Computed values

* monoclinic NaTlSe₂S (Cm): HSE06 theoretical bandgap 1.5 eV
* Sb2SSeTe (P21/m), +3% biaxial strain in the (010) plane: evGW@r²SCAN theoretical bandgap 0.7 eV